TaCu3Po4 (space group Fmm2) by derived from AMSET without the carriers' screening of phonons (r²SCAN's bands fitted to HSE06's, with spin-orbit coupling), and from the phonons' Boltzmann equation (r²SCAN) => maximum n-type thermoelectric figure of merit at 900 K (κL scaled from 300 K) 2.68
Mg3AsP (space group P3m1), temperature: 900, bands: hse06, carriers: electrons, doping: 19 by derived from AMSET without the carriers' screening of phonons (r²SCAN's bands fitted to HSE06's, with spin-orbit coupling), and from the phonons' Boltzmann equation (r²SCAN+rVV10) => maximum n-type thermoelectric figure of merit at 900 K (κL scaled from 300 K) 1.66
sulvanite-type copper tantalum telluride, temperature: 300 by derived from AMSET without the carriers' screening of phonons (r²SCAN's bands fitted to HSE06's, with spin-orbit coupling), and from the phonons' Boltzmann equation (r²SCAN+rVV10) => maximum n-type thermoelectric figure of merit at 900 K (κL scaled from 300 K) 1.62
monoclinic Te8S (space group C2, no. 5), temperature: 300 by derived from AMSET without the carriers' screening of phonons (r²SCAN's bands fitted to HSE06's, with spin-orbit coupling), and from the phonons' Boltzmann equation (r²SCAN+rVV10) => maximum n-type thermoelectric figure of merit at 900 K (κL scaled from 300 K) 2.22
TlCuO (space group P21/m) by derived from AMSET without the carriers' screening of phonons (r²SCAN's bands fitted to HSE06's, with spin-orbit coupling), and from the phonons' Boltzmann equation (r²SCAN+U+rVV10) => maximum n-type thermoelectric figure of merit at 900 K (κL scaled from 300 K) 1.25
orthorhombic TlCuZrS3 (space group Cmcm, no. 63), temperature: 300 by derived from AMSET without the carriers' screening of phonons (r²SCAN's bands fitted to HSE06's, with spin-orbit coupling), and from the phonons' Boltzmann equation (r²SCAN) => maximum n-type thermoelectric figure of merit at 900 K (κL scaled from 300 K) 1.04
MgTe (space group Fm-3m), temperature: 300 by derived from AMSET without the carriers' screening of phonons (r²SCAN's bands fitted to HSE06's, with spin-orbit coupling), and from the phonons' Boltzmann equation (r²SCAN+rVV10) => maximum n-type thermoelectric figure of merit at 900 K (κL scaled from 300 K) 0.56
beta-silver gallium oxide by derived from AMSET without the carriers' screening of phonons (r²SCAN's bands fitted to HSE06's, with spin-orbit coupling), and from the phonons' Boltzmann equation (r²SCAN) => maximum n-type thermoelectric figure of merit at 900 K (κL scaled from 300 K) 0.43